At the r²SCAN+rVV10 level, SnC [P2_1/m] shows a V/N of 22 A^3/atom.